Simulation summary

Q: What does HSE06 with r2SCAN's spin-orbit shift give for PtTeS on WSeTe (remark: unreliable, as it has next to no gap)?
A: The calculated lower sheet's gap is 1.49 eV and the calculated upper sheet's gap is 1.23 eV.

Task: estimate the HSE06 with r2SCAN's spin-orbit shift result for the 2D heterostructure SnSb2Te4/GeS.
Answer: calculated lower sheet's gap 2.38 eV and calculated upper sheet's gap 0.585 eV

Task: estimate the HSE06 with r2SCAN's spin-orbit shift result for Mo0.25W0.75S2 on ZrSe2.
Answer: calculated lower sheet's gap 1.08 eV and calculated upper sheet's gap 2.05 eV

Task: estimate the HSE06 with r2SCAN's spin-orbit shift result for the 2D heterostructure MoSi2N4/SnS2.
Answer: calculated lower sheet's gap 2.46 eV and calculated upper sheet's gap 2.40 eV

Task: estimate the HSE06 with r2SCAN's spin-orbit shift result for the 2D heterostructure MoSeTe/In2Se3-tet.
Answer: calculated lower sheet's gap 1.50 eV and calculated upper sheet's gap 1.59 eV

Task: estimate the HSE06 with r2SCAN's spin-orbit shift result for the 2D heterostructure PbO/In2Se3-down.
Answer: calculated lower sheet's gap 1.50 eV and calculated upper sheet's gap 3.56 eV

Q: What does HSE06 with r2SCAN's spin-orbit shift give for the 2D heterostructure GeI2/PdS2?
A: The calculated lower sheet's gap is 2.21 eV and the calculated upper sheet's gap is 2.66 eV.

Task: estimate the HSE06 with r2SCAN's spin-orbit shift result for BN on Mo0.75W0.25Se2.
Answer: calculated lower sheet's gap 1.78 eV and calculated upper sheet's gap 5.65 eV

Task: estimate the HSE06 with r2SCAN's spin-orbit shift result for MoSeS on SbI3.
Answer: calculated lower sheet's gap 2.42 eV and calculated upper sheet's gap 1.94 eV

Task: estimate the HSE06 with r2SCAN's spin-orbit shift result for the 2D heterostructure PtS2/InSe.
Answer: calculated lower sheet's gap 2.39 eV and calculated upper sheet's gap 2.62 eV

Q: What does HSE06 with r2SCAN's spin-orbit shift give for the 2D heterostructure PtSe2/PtSeTe?
A: The calculated lower sheet's gap is 1.13 eV and the calculated upper sheet's gap is 1.74 eV.

Task: estimate the HSE06 with r2SCAN's spin-orbit shift result for the 2D heterostructure PdSe2/InSe.
Answer: calculated lower sheet's gap 2.39 eV and calculated upper sheet's gap 2.25 eV

Q: What does HSE06 with r2SCAN's spin-orbit shift give for the 2D heterostructure PtSeTe/Mo0.5W0.5Se2?
A: The calculated lower sheet's gap is 1.76 eV and the calculated upper sheet's gap is 1.13 eV.

Task: estimate the HSE06 with r2SCAN's spin-orbit shift result for the 2D heterostructure CdBr2/Bi2Se3.
Answer: calculated lower sheet's gap 0.915 eV and calculated upper sheet's gap 4.38 eV

Q: What does HSE06 with r2SCAN's spin-orbit shift give for the 2D heterostructure SrFI/HfNI?
A: The calculated lower sheet's gap is 1.37 eV and the calculated upper sheet's gap is 5.42 eV.

Q: What does HSE06 with r2SCAN's spin-orbit shift give for PtTe2 on WSe2?
A: The calculated lower sheet's gap is 1.72 eV and the calculated upper sheet's gap is 0.646 eV.